Calculated properties

| formula | space group | system | theory | ionization energy [eV] |
|---|---|---|---|---|
| FeCaF5 | P2_1/c | (001) face, outermost layer a half layer of F, subsurface F, Fe, F, F, F, 2 Ca, F, F, F, Fe, F, 2 F and F, from the bulk band edges | r²SCAN+U | 8.6 |
| NiS6F2 | C2/m | (010) surface, ending in F over 2 S, from the bulk band edges | r²SCAN+rVV10 | 6.2 |